First-principles data

r²SCAN predicts that tetragonal IrRh4Al5 (P4/m, No. 83) has a formation energy from the elements of -1.14 eV atom⁻¹.
MS2 predicts that monoclinic Pb3SeTe2 (C2/c, No. 15) (remark: doubtful: it includes the strain energy of another functional's geometry) has a formation energy from the elements of -0.41 eV atom⁻¹.
LDA predicts that monoclinic RhClBr2 (C2/m, No. 12) (remark: doubtful: it includes the strain energy of another functional's geometry) has a formation energy from the elements of -0.79 eV atom⁻¹.
optB86b-vdW predicts that Sr3CoO6 (C2/m) (remark: doubtful: it includes the strain energy of another functional's geometry) has a formation energy from the elements of -2.13 eV atom⁻¹.
SevenNet-l3i5 (machine-learned potential) predicts that tetragonal ordered RbBa0.5Sr0.5Sb (P-4m2, No. 115) has a formation energy from the elements of -0.66 eV atom⁻¹.
LDA predicts that rhombohedral ordered Sn0.2Ge0.1Si0.7 (R3m, No. 160) has a formation energy from the elements of 0.11 eV atom⁻¹.
SevenNet-l3i5+D3(BJ) (machine-learned potential) predicts that tetragonal HfPtO4 (I4_1md, No. 109) has a formation energy from the elements of -1.96 eV atom⁻¹.
HSE06 gives orthorhombic Ru2Ir2Co (Immm, No. 71) (remark: doubtful) a formation energy from the elements of 0.03 eV atom⁻¹.
PBEsol predicts that Cs4Cd2SnSi (Amm2) has a formation energy from the elements of -0.12 eV atom⁻¹.
WC predicts that tetragonal PdCuPO (P4/nmm, No. 129) (remark: doubtful: it includes the strain energy of another functional's geometry) has a formation energy from the elements of -0.31 eV atom⁻¹.
r2SCAN+rVV10 gives tetragonal Ti4TaAg3 (P4/mmm, No. 123) a formation energy from the elements of 0.07 eV atom⁻¹.
SevenNet-0 (machine-learned potential) gives tetragonal LiRuBr4 (I-4, No. 82) a formation energy from the elements of -0.69 eV atom⁻¹.
r²SCAN predicts that rhombohedral ScIn3Se6 (R3, No. 146) has a formation energy from the elements of -0.96 eV atom⁻¹.
RPA@r2SCAN predicts that trigonal Li2CrO2 (P-3m1, No. 164) (remark: not the ground state) has a formation energy from the elements of -1.69 eV atom⁻¹.
HSE06 gives KSbTe2 (P4mm) a formation energy from the elements of -0.46 eV atom⁻¹.
PBEsol predicts that trigonal Hg3Al3S3IBr2 (P31m, No. 157) has a formation energy from the elements of -0.73 eV atom⁻¹.